{"compound": "LaPrAl4", "space_group": "F-43m", "method": "r²SCAN", "ΔEf [eV per atom]": -0.5}
{"compound": "VCr", "space_group": "P4/nmm", "method": "GGA-PBE", "ΔEf [eV per atom]": -0.1}
{"compound": "OsZn2H6", "space_group": "R-3", "method": "r²SCAN", "ΔEf [eV per atom]": 0.0}
{"compound": "AlHF2", "space_group": "Cc", "method": "r²SCAN", "ΔEf [eV per atom]": -2.6}
{"compound": "RbLuS2", "space_group": "R-3m", "method": "r²SCAN", "ΔEf [eV per atom]": -2.1}
{"compound": "CdBrCl", "space_group": "P21/c", "method": "r²SCAN+rVV10", "ΔEf [eV per atom]": -1.2}
{"compound": "Ho2RuPt", "space_group": "P4/mmm", "method": "r²SCAN", "ΔEf [eV per atom]": -0.9}
{"compound": "cubic AlAs", "observed": "formation enthalpy = -27 kcal/mol", "method": "HSE06+D3", "ΔEf [eV per atom]": -0.5}